Calculated properties

- OH-terminated m-HfO2(-111) (terminal OH: 2.3 nm⁻², bridging OH: 2.3 nm⁻²), surface Hf atom (bonded to 6 O, and to N of the adsorbate; 1.8 Å below the adsorbate-free surface's top heavy atom; one of 2 alike) beside reacted Zr(NMe2)4 (split into C6H18N3Zr (on Hf and O) and C2H7N (with H from the slab, with no bond to the surface)), adsorbed at an areal density of 0.76/nm²: HSE06 ΔSCF on r2SCAN+rVV10 geometries (remark: its lab check passed, but had no case like this; its calibration, in a metal, may not carry over; other products may be lower; less sure for a transition metal in a compound) core-level Hf 4f7/2 binding energy (from the vacuum level of the adsorbate-free surface, calibrated to one measured line) 21.28 eV
- W (Im-3m, no. 229), self-supporting film (orientation (110), thickness 0.45 nm), number of atomic layers: 2, T: 300 K, transport axis: [001]: PBEsol on rescaled r2SCAN geometries (remark: not checked against measurements) ballistic conductance per width 9.67 G₀/nm, ballistic conductance per cross-sectional area 1.68 ×10¹⁵ S/m², ratio to the bulk's ballistic conductance per area 1.70, ratio to the bulk's conductivity (at the same constant relaxation time) 1.20
- amorphous InGaZnO4 quenched at 270 K/ps, O atom (bonded to 1 In and 2 Zn; 1.55 Å from the defect) at interstitial H (charge +1; as a hydroxyl; nearest metals Ga at 2.3 Å, Zn at 2.5 Å, Zn at 2.7 Å, In at 2.8 Å and In at 3.5 Å): r2SCAN meta-GGA (remark: not checked against measurements; a learned potential made the glass; includes a lasting rearrangement of the glass; without the cell's charged background, about 0.2 eV higher per unit of positive charge; with the core hole its sign may differ) initial-state O 1s binding-energy shift (relative to its element's mean in the defect-free film) -0.77 eV, initial-state O 1s binding-energy shift (relative to the same atom without the defect) 0.48 eV
- cleavage of one H atom from adsorbed C2H4 to form CH2CH* and H* on the Sc/Si termination of ScSi(010) (axes chosen so that c < a < b): harmonic transition-state theory on optB88-vdW//rev-vdW-DF2 (remark: the same calculation in rev-vdW-DF2 missed its lab check on barriers) log10 of the forward rate constant in s⁻¹ (200 °C) 4.8, log10 of the forward rate constant in s⁻¹ (300 °C) 6.3, log10 of the forward rate constant in s⁻¹ (400 °C) 7.3, log10 of the backward rate constant in s⁻¹ (300 °C, per site at unit coverages) 5.7, log10 of the reaction probability per collision from the gas (300 °C) -1.4
- initially clean Cu(110) after adsorption of 5.6 S atoms per nm², removal of one surface atom as Cu(g), cell area 0.72 nm²: rev-vdW-DF2//r2SCAN+rVV10 (remark: not checked against measurements; an upper bound) removal energy (at the easiest site found, with any ligands taken from the surface) 3.72 eV
- GaN(0001) with 0.75 ML OH + 0.25 ML H2O on the surface Ga atoms, reaction OH* + aniline → NHPh* + H2O, 1.05 nm² periodic slab, gas held at 10 Pa: transition-state theory on optB88-vdW//r2SCAN+rVV10 (remark: not checked against measurements; other bonds change too; the polar slab has an unscreened field; the slab has a lower form) Arrhenius activation energy of desorption of the gaseous product (250 °C) 0.64 eV, log10 of the rate constant of desorption of the gaseous product in s⁻¹ (250 °C) 10.4
- 6-cation-layer brookite TiO2(001) slab in vacuum, indexed in a 9.2 × 5.4 × 5.1 Å basis, double-sided HCl adsorption, 2 per side per 50 Å² cell: r2SCAN+rVV10 (remark: not checked against measurements) effective coordination number in cation layer 1 (counted from the surface, mean of both faces) 5.1, effective coordination number in cation layer 2 (counted from the surface, mean of both faces) 5.7, effective coordination number in cation layer 3 (counted from the surface, mean of both faces) 5.7
- bare Mo(110), surface Mo atom (bonded to 10 Mo, and to Cl of the adsorbate; level with the adsorbate-free surface's top heavy atom; one of 3 alike) beside adsorbed atomic Cl, coverage 0.89 per nm²: r2SCAN on r2SCAN+rVV10 geometries Bader charge of Mo (ground state) 0.11 e, Bader charge of Mo (with the core hole, counting its charge) -0.31 e